DFT results

Crystal & Case & Method & Remark & Result \\
\hline
dissociation of SiHI$_3$* into SiI$_3$* and H* on the Si-terminated HfSi(210) surface (lattice parameters b < c < a) & - & harmonic transition-state theory on optB88-vdW//rev-vdW-DF2 & the same calculation in rev-vdW-DF2 missed its lab check on barriers; it probably has a faster way to split; only an estimate, as no saddle converged; further bonds break past the saddle & log10 of the reactive sticking coefficient at 300 °C 0.0 \\
diamond-structure Si (Fd-3m) in which O replaces 1.56% of the atoms (N_O = 7.7×10²⁰ cm⁻³) & non-SOC calculation, ordered array of charge-neutral dopants, local symmetry C$_{2v}$, undoped lattice constants from r2SCAN & DFT-r2SCAN & not checked against measurements & dopant-induced energy shift of the lowest-lying state split from the valence-band edge -0.156 eV; lowest-sublevel spectral weight of the split valence band edge E$_v$ 51 %; ΔE on doping of the 2nd-lowest split VBM level 0.025 eV; spectral weight of the second-lowest VBM-derived level 30 %; doping-induced shift of the third-lowest level into which the valence band edge splits 0.738 eV; weight of the third-lowest level split from the VBM 10 % \\